At the optB88-vdW//rev-vdW-DF2 level, MoOCl$_{4}$(a) → MoOCl$_{3}$(a) + Cl(a) on the Mo(110) surface with a preadsorbed aluminum density of 14.3 atoms/nm² (1.12 nm² surface supercell) (remark: the same calculation in rev-vdW-DF2 missed its lab check on clean surfaces' barriers) shows an energy of the transition state relative to the gas-phase reactant of -4.08 eV.
At the RPBE//rev-vdW-DF2 level, CH$_{3}$CH$_{2}$I* → CH$_{2}$CH$_{2}$I* + H* on Ir(111) precovered with 2.9 CH$_{2}$CHCH$_{2}$/nm² (1.03 nm² surface supercell) (remark: the layer rearranges into a higher form than its reference, and a lower one may exist; any barrier to entering the layer is left out; further bonds break past the saddle; the top lies below the separated reactants or products) shows an energy of the transition state relative to the gas-phase reactant of 1.33 eV.
At the RPBE//rev-vdW-DF2 level, CH$_{3}$OH(a) → CH$_{2}$OH(a) + H(a) on Ru(0001) precovered with 1.3 1,5-COD/nm² (1.59 nm² cell, cod: 1,5-cyclooctadiene) (remark: any barrier to entering the layer is left out) shows an energy of the transition state relative to the gas-phase reactant of 0.99 eV.
At the optB88-vdW//rev-vdW-DF2 level, the reaction chd* → cyclo[CH2CHCHCHCHCH]* + H* on Rh(111) precovered with 1.9 (Cp) per nm² (1.57 nm² cell, chd: 1,3-cyclohexadiene) (remark: the same calculation in rev-vdW-DF2 missed its lab check on clean surfaces' barriers; any barrier to entering the layer is left out) shows an energy of the transition state relative to the gas-phase reactant of -1.66 eV.